Calculations on the reaction [C5H13O2Si]* + Ru(tmm)(CO)3 → [C5H13O2Si]Ru(tmm)(CO)2* + CO (Ru(tmm)(CO)3 = tricarbonyl(trimethylenemethane)ruthenium) at a full inhibitor layer of trimethoxy(propyl)silane (bound by Si(nPr)(OMe)3 + H* → SiC5H13O2* + CH4O; 2.8 per nm²), less one molecule per cell, on a-SiO₂ slab with 4.1 surface OH per nm² (supercell area of 1.45 nm²) with optB88-vdW//r2SCAN+rVV10 (remark: not checked against measurements; an unconfirmed saddle; one patch of a glass that a learned potential made; the slab has a lower form) yield a saddle-point energy relative to the isolated reactants of 1.04 eV and a barrier height measured from the adsorbed state of 2.13 eV. With HSE06-D3(BJ)//r2SCAN+rVV10, we obtain for the reaction O-H* + Hf(MeCp)2Me(OMe) → O-Hf(MeCp)2Me* + MeOH (Hf(MeCp)2Me(OMe) = methoxo(methyl)bis(methylcyclopentadienyl)hafnium) at a full inhibitor layer of bis(dimethylamino)dimethylsilane (bound by SiMe2(NMe2)2 + H* → SiC4H12N* + C2H7N; 1.7 per nm²), less one molecule per cell, on a-HfO₂ slab with 6.7 surface OH per nm² (supercell area of 1.19 nm²) (remark: not checked against measurements; one patch of a glass that a learned potential made) a saddle-point energy relative to the isolated reactants of -0.58 eV, a barrier height measured from the adsorbed state of 1.09 eV, a change in transition-state energy on inhibition, inhibited minus uninhibited, most favourable site on each surface of 0.27 eV and a reaction energy from the separated reactants to the separated products of -0.53 eV. Calculations on the reaction [C4H11N]* + MoCl5 → [C4H11N]·MoCl5 at a full inhibitor layer of butylamine (bound by BuNH2 → C4H11N*; 1.7 per nm²) on amorphous Si₃N₄ with 4.3 NH₂ and 4.3 NH per 100 Å² of surface (supercell area of 1.16 nm²) with rev-vdW-DF2//r2SCAN+rVV10 (remark: not checked against measurements; an unconfirmed saddle; its edge-sharing tetrahedra may be unusually reactive; one patch of a glass that a learned potential made; the slab has a lower form) yield a saddle-point energy relative to the isolated reactants of -0.82 eV and a barrier height measured from the adsorbed state of 1.16 eV. With r2SCAN+rVV10, we obtain for the reaction Hf(OtBu)4 → Hf(OtBu)3* + OtBu* (Hf(OtBu)4 = tetrakis(tert-butoxo)hafnium) at a full inhibitor layer of (dimethylamino)trimethylsilane (bound by SiMe3(NMe2) → SiC5H14N* + ½ H2; 2.0 per nm²) on bare W(110) (1.48 nm² cell) (remark: not checked against measurements; from a constrained structure, not a true saddle; the inhibitors move aside, over an unknown barrier) a saddle-point energy relative to the isolated reactants of 3.07 eV, a barrier height measured from the adsorbed state of 3.85 eV and a change in transition-state energy on inhibition, inhibited minus uninhibited, most favourable site on each surface of 5.98 eV. Calculations on the reaction HfCp(NMe2)3 → Hf(C5H5)(NMe2)2* + NMe2* (HfCp(NMe2)3 = (cyclopentadienyl)tris(dimethylamido)hafnium) at a full inhibitor layer of 1-hexyne (bound by BuCCH → C6H9* + ½ H2; 6.1 per nm²) on bare Cu(111) (1.48 nm² cell) with optB88-vdW//r2SCAN+rVV10 (remark: not checked against measurements; a surface atom is drawn up, over an unknown barrier; from a constrained structure, not a true saddle; its electronic state is in doubt) yield a saddle-point energy relative to the isolated reactants of 3.43 eV, a barrier height measured from the adsorbed state of 4.09 eV and a change in transition-state energy on inhibition, inhibited minus uninhibited, most favourable site on each surface of 3.83 eV. With optB88-vdW//r2SCAN+rVV10, we obtain for the reaction O-[C4H12NSi]* + WCl5 → O-WCl4* + [C4H12NSi]Cl at a full inhibitor layer of bis(dimethylamino)dimethylsilane (bound by SiMe2(NMe2)2 + H* → SiC4H12N* + C2H7N; 1.8 per nm²) on a-Al₂O₃ slab with 7.2 surface OH per nm² (supercell area of 1.11 nm²) (remark: not checked against measurements; from a constrained structure, not a true saddle; one patch of a glass that a learned potential made; the slab has a lower form; the true top may be higher) a saddle-point energy relative to the isolated reactants of -0.63 eV and a barrier height measured from the adsorbed state of 0.43 eV. With rev-vdW-DF2//r2SCAN+rVV10, we obtain for the reaction Mo(NtBu)2(NMe2)2 → Mo(NtBu)2(NMe2)* + NMe2* (Mo(NtBu)2(NMe2)2 = bis(tert-butylimido)bis(dimethylamido)molybdenum) at a full inhibitor layer of 3-hexyne (bound by hexyne → C6H9* + ½ H2; 3.3 per nm²) on pristine Mo(110) (supercell area of 1.54 nm²) (remark: not checked against measurements; from a constrained structure, not a true saddle) a saddle-point energy relative to the isolated reactants of 3.39 eV and a change in transition-state energy on inhibition, inhibited minus uninhibited, most favourable site on each surface of 7.40 eV. With r2SCAN+rVV10, we obtain for the reaction Ru(EtCp)2 → C14H17Ru* + H* (by C-H scission; Ru(EtCp)2 = bis(ethylcyclopentadienyl)ruthenium) at a full inhibitor layer of methanesulfonic acid (bound by MeSO3H → CH3SO3* + ½ H2; 5.7 per nm²) on pristine Ru(0001) (supercell area of 1.57 nm²) (remark: not checked against measurements; an inhibitor lifts off the surface, over an unknown barrier; includes a rearrangement of the surface; the inhibitors move aside, over an unknown barrier) a saddle-point energy relative to the isolated reactants of 1.63 eV, a barrier height measured from the adsorbed state of 2.47 eV and a change in transition-state energy on inhibition, inhibited minus uninhibited, most favourable site on each surface of 3.92 eV.